Computed values

compound & symmetry & method & closest interatomic contact involving niobium [Å] \\
\hline
monoclinic TiNbN$_{2}$ & C2/m & DFT-LDA & 2.146 \\
B-Nb2O5 & C2/c & PBE+D3(BJ) & 1.807 \\